DFT results

RPA@r2SCAN gives Ti2NbV2Fe in C2/m an energy of mixing ΔE<sub>mix</sub> (reference states: Ti<sub>2</sub>V<sub>3</sub>Fe and Ti<sub>2</sub>Nb<sub>3</sub>Fe, both in space group R-3m) of 16.96 meV per atom.